DFT results

1. hydroxylated α-cristobalite SiO2(101) (single silanols, 4.9 OH/nm²), band of the O-H stretch of OH bonded to Hf (the highest in wavenumber of 3 such; one mode per cell) at the reacting site before the step Hf-O-H* + Hf(NMe2)4 → Hf-O-Hf(NMe2)3* + HNMe2 (earlier: HfCl4 binds at O-H and loses Cl as HCl, then H2O replaces the grafted group's Cl with OH, releasing HCl (three times)), 1.6 nm² surface cell: DFT-PBEsol (remark: not checked against measurements) infrared intensity (per cell, field normal to the surface) 110 km/mol